{"compound": "triclinic C14H14N4O6", "space_group": "P-1, #2", "system": "at 1 GPa", "method": "r2SCAN+D3(BJ)", "conduction-band effective mass [mₑ]": 3.76}